First-principles data

crystal  space group  case  functional  remark  result  expt.
I-42m Zr3GeO8(101) on a P-3m1 CaMg2N2(0001) substrate  -  -  r²SCAN+rVV10 with HSE06 band edges  -  VBM of the film relative to the substrate -2.76 eV; CBM of the film relative to the substrate -0.351 eV  -
I-43d Bi4Si3O12(100) on Pmc21 AlInN2(010) [wurtzite (10-10)]  -  -  r²SCAN+rVV10  -  ideal work of separation 1.02 J m-2; closest atomic contact across the interface 1.83 Å; interface dipole potential 0.457 eV  -
Ti2ReCo  Fm-3m, no. 225  -  r2SCAN meta-GGA  -  B0 200 GPa  -
NbSi2/CdSe(000-1) interface  -  -  r²SCAN with HSE06 band edges  this method failed a lab check: a barrier's change between two contacts on one III–V crystal; this method failed a lab check: a barrier's change between two nitrides or other such compounds on Si or Ge  Schottky barrier to the conduction band -0.0667 eV; Schottky barrier to the valence band 1.48 eV  -
P-3m1 ZrTe2(0001)/I4/mmm SnF4(001) interface  -  -  r²SCAN+rVV10  -  closest atomic contact across the interface 3.00 Å; interface dipole potential -1.99 eV  -
Ibam SiS2(010) on a P4/nmm NdOBr(001) substrate  -  -  r²SCAN+rVV10 with HSE06 band edges  4f levels left out  VBM of the film relative to the substrate 0.411 eV; CBM of the film relative to the substrate -1.21 eV  -
P-4m2 AlInAs2(100) [zincblende (110)] on a P21/m TiS3(001) substrate  -  -  r²SCAN+rVV10 with HSE06 band edges  -  VBM of the film relative to the substrate -0.540 eV; CBM of the film relative to the substrate -0.228 eV  -
PtSSe on MoTeSe  -  -  r²SCAN+rVV10 with HSE06 band edges  this method failed a lab check: barrier for holes  VBM of the bottom layer relative to the top layer 0.264 eV  -
P-3m1 Sb2Te(0001)/I4/mmm Bi2O2Se(103) interface  -  -  r²SCAN+rVV10  this method failed a lab check: work of separation  ideal work of separation 0.432 J m-2  -
Fm-3m BaS(100)/R-3m CuInO2(01-12) interface  -  -  r²SCAN+rVV10  -  ideal work of separation 0.763 J m-2; closest atomic contact across the interface 2.62 Å; interface dipole potential -1.19 eV  -
YCu4Ga  Cmmm, no. 65  partner: Al(001)  r²SCAN+rVV10  -  Wad on Al(001) (r²SCAN+rVV10) 2.83 J m-2; wetting ratio with the aluminum (001) surface calculated using r2SCAN with the rVV10 van der Waals correction 1.15  -
P63mc GaN(10-10) on R-3c TeO3(01-12)  -  -  r²SCAN+rVV10  -  ideal work of separation 1.84 J m-2; closest atomic contact across the interface 1.80 Å; interface dipole potential -2.96 eV  -
a-Y2O3/GaN stack  -  -  r²SCAN with hybrid band edges  a learned potential made the glass; this method failed a lab check: barrier for electrons  conduction band offset (insulator relative to the semiconductor) 1.43 eV  -
F-43m ZnS(110) on a Pnma LaGaO3(001) substrate  -  -  r²SCAN+rVV10 with HSE06 band edges  -  VBM of the film relative to the substrate 1.87 eV; CBM of the film relative to the substrate -0.234 eV  -
Fm-3m NaF(100)/Pnnm CaCl2(100) interface  -  -  r²SCAN+rVV10  -  ideal work of separation 0.247 J m-2; closest atomic contact across the interface 2.29 Å; interface dipole potential -2.98 eV  -
Hf6CoSb2 (10-10) surface  P-62m, no. 189  no spin  r2SCAN meta-GGA  -  work function Φ 4.1 eV  -
P63/mmc BN(0001) on I4/mmm Ba2ZrO4(001), fit 2  -  -  r²SCAN+rVV10  -  ideal work of separation 0.266 J m-2; closest atomic contact across the interface 3.02 Å; interface dipole potential -0.0293 eV  -
Pt on GaAs(001)  -  -  r²SCAN with HSE06 band edges  this method failed a lab check: a barrier's change between two contacts on one III–V crystal; this method failed a lab check: a barrier's change between two nitrides or other such compounds on Si or Ge  Schottky barrier to the conduction band 0.856 eV; Schottky barrier to the valence band 0.370 eV  Pt on GaAs: Schottky barrier for electrons = 0.86 eV (300 K, vacuum cleaved, photoresponse), Schottky barrier for holes = 0.48 eV (300 K, p-type)
Fm-3m Pd(100)/Pm-3m BaZrO3(100) interface  -  -  r²SCAN+rVV10  -  closest atomic contact across the interface 2.17 Å; interface dipole potential 1.16 eV  -
Ni(100)/single-layer MoS2 junction  -  -  r²SCAN+rVV10 with HSE06 band edges  this method failed a lab check: a barrier's change between two contacts, against spectra  Schottky barrier to the conduction band 0.806 eV; Schottky barrier to the valence band 1.27 eV  -
Fm-3m KF(100) on F-43m GaP(100), fit 2  -  -  r²SCAN+rVV10  -  ideal work of separation 0.570 J m-2; closest atomic contact across the interface 2.06 Å; interface dipole potential -2.46 eV  -
monolayer MoS2 stacked on monolayer HfSe2  -  -  r²SCAN+rVV10  -  interlayer binding energy 15.7 meV/Å²; d_int 3.36 Å; interface dipole energy -0.00237 eV  -
ZrSeS on WSi2N4  -  -  HSE06 with r²SCAN's spin-orbit shift  -  calculated band gap Eg of the bottom layer 2.73 eV; calculated band gap Eg of the top layer 1.38 eV  -
monolayer PtSeS stacked on monolayer HfSe2  -  -  r²SCAN+rVV10 with HSE06 band edges  this method failed a lab check: barrier for holes  VBM of the bottom layer relative to the top layer 0.811 eV  -
Ia-3 Gd2O3(110) on a F-43m GaP(110) substrate  -  -  r²SCAN+rVV10 with HSE06 band edges  4f levels left out  VBM of the film relative to the substrate -2.85 eV; CBM of the film relative to the substrate 0.328 eV  -
TiTaVC2  R3m  -  r2SCAN meta-GGA  -  volume per atom 11 Å³/atom  -
Im-3m Cs(110) on Fm-3m HfB12(110)  -  -  r²SCAN+rVV10  -  ideal work of separation 1.30 J m-2; closest atomic contact across the interface 3.11 Å; ΔΦ (film relative to the substrate) -3.09 eV  -
Y3Pt on amorphous HfSiO4  -  -  r2SCAN meta-GGA  a learned potential made the glass; this method failed a lab check: effective work function on HfO₂  effective workfunction Φ_eff 3.72 eV  -
R-3m LaCuO2(11-20) on P42/mnm TiO2(100)  -  -  r²SCAN+rVV10  -  ideal work of separation 0.500 J m-2; closest atomic contact across the interface 2.68 Å; interface dipole potential -1.64 eV  -
HgCd2ZnS4 (010) surface  Pmn21, no. 31  -  r2SCAN meta-GGA  -  E_surf 0.3 J m-2  -
P63mc BeO(11-20) on F-43m SiC(110)  -  -  r²SCAN+rVV10  -  ideal work of separation 1.39 J m-2; closest atomic contact across the interface 1.70 Å; interface dipole potential -1.41 eV  -
P42/mnm Bi2MgO6(100)/R-3c Al2O3(01-12) interface  -  -  r²SCAN+rVV10  -  closest atomic contact across the interface 1.80 Å; interface dipole potential 1.35 eV  -